{"compound": "cristobalite-like BPO4", "system": "element: O, hole: whole", "method": "r2SCAN, with a whole hole", "position of the first maximum in the first derivative of the full-core-hole O K-edge XAS spectrum [eV]": 536.5, "position of the lowest-energy peak in the oxygen K-edge X-ray absorption spectrum calculated with a full 1s core hole [eV]": 538.4, "σ_abs at the first O K-edge XAS peak (FCH) [Mb]": 1.763, "energy of the strongest O K-edge peak (full core hole) [eV]": 538.4}
{"compound": "spinel Co3O4", "system": "element: O, hole: whole", "method": "r2SCAN, with a whole hole", "position of the first maximum in the first derivative of the full-core-hole O K-edge XAS spectrum [eV]": 530.5, "position of the lowest-energy peak in the oxygen K-edge X-ray absorption spectrum calculated with a full 1s core hole [eV]": 531.0, "σ_abs at the first O K-edge XAS peak (FCH) [Mb]": 1.593, "energy of the strongest O K-edge peak (full core hole) [eV]": 531.0}